Computed values

1. Cu2CdGeTe4 (I-42m), at 1 GPa: DFT (r2SCAN) ΔV/V0 -1.843 %
2. EuGa3La2 (P4/mmm): PET-OMat-S (machine-learned potential) wavenumber of the lowest-lying optical phonon at the Brillouin zone centre (negative if imaginary) 59.27 cm^-1